Crystal & Symmetry & Case & Method & Remark & Result \\
\hline
Mg$_2$S$_3$SeZn$_2$ & P3m1, #156 & - & PBEsol+D3 & - & formation energy -1.11 eV per atom \\
CdKLiO$_2$ & P3m1, #156 & - & HSE06 hybrid DFT & - & calculated smallest direct gap 2.719 eV \\
palmierite-type barium orthovanadate & - & (0001)-plane biaxial strain: -1% & PET-OMat-S (machine-learned potential) & - & energy relative to the unstrained cell 1.156 meV/atom; mean in-plane stress, positive in tension -1.123 GPa \\
V6AlZn & Amm2 & - & DFT (PBEsol) & - & volume 13.2 Å³ per atom \\
AuBaIn$_3$ & I4mm, #107 & - & HSE06 hybrid DFT & - & density of states within about 0.2 eV of the Fermi level 0.354 states/eV per atom; shear modulus (Hill average) 24.66 GPa; Young's modulus (Hill average) 63.45 GPa; elastic constant C11 86.36 GPa; elastic constant C12 18.17 GPa; elastic constant C13 39.89 GPa \\
La$_2$O$_6$ScY & P1, #1 & - & DFT (PBEsol) & - & volume 15.3 Å³ per atom \\
HgB2C8N8 & P-3m1 & +3% biaxial strain in the (0001) plane, other dimensions held & r2SCAN+D3(BJ) & - & energy relative to the unstrained cell 4.072 meV/atom; mean in-plane stress, positive in tension 1.278 GPa \\
Ru3Zn2Si & P2/m & - & optB88-vdW & - & density of states within about 0.4 eV of the Fermi level 0.939 states/eV per atom \\
N$_3$NbTa$_2$ & Amm2, #38 & - & optB86b-vdW & - & formation energy -1.35 eV per atom \\
Al$_5$CuY & P4/mmm, #123 & - & DFT (PBEsol) & - & volume 17.5 Å³ per atom \\
Ge$_2$Ru & C2/m, #12 & - & r2SCAN meta-GGA & - & shortest distance from Ge to its first shell of neighbours 2.412 Å; longest distance from Ge to its first shell of neighbours 3.336 Å \\
Y2MnNi3Ge4 & C222 & - & r2SCAN meta-GGA & - & Poisson's ratio (Hill average) 0.277; longitudinal speed of sound in a polycrystal 5.533 km/s; transverse speed of sound in a polycrystal 3.072 km/s; elastic Debye temperature 404.8 K \\
YScGe2O7 & C2 & - & SevenNet-0+D3(BJ) (machine-learned potential) & without LO-TO splitting & highest zone-center phonon 855 cm⁻¹ \\
Bi$_2$O$_4$Sr & C2/m, #12 & under uniaxial strain of -1% in the [001] direction & r2SCAN+D3(BJ) & - & calculated band gap 3.11 eV \\
CsF$_6$LaPb & P3, #143 & - & DFT (PBEsol) & doubtful & electron effective mass 1.57 electron masses \\
GeNi$_2$PdPtSi & P4mm, #99 & - & r2SCAN meta-GGA & - & density of states within about 0.4 eV of the Fermi level 0.201 states/eV per atom; highest zone-centre vibration of the computed cell 414.4 cm⁻¹; energy of mixing from Pt2Ni2GeSi and Pd2Ni2GeSi in the P4mm structure -13.35 meV/atom \\